Simulation summary

Os2Al3 [I4/mmm], randomly placed Os vacancies, 6.0 per 100 lattice sites, or 15% of the Os sites by DFT-PBEsol → typical distance from Os to the nearest Os 3.01 Å, typical distance from Os to the nearest Al 2.51 Å, typical distance from Al to the nearest Al 2.68 Å